LDA on rescaled PBEsol geometries predicts that the step edge parallel to [010] between (100) terraces of copper [Fm-3m] (unreconstructed, monatomic height) (remark: the same calculation in r2SCAN+rVV10 missed its lab check) has an edge energy per length divided by that of the step parallel to [011] of 1.37 and an isolated-ledge energy per unit length extrapolated from vicinal surfaces with 5.4–12.5 Å wide terraces of 92.0 meV/Å.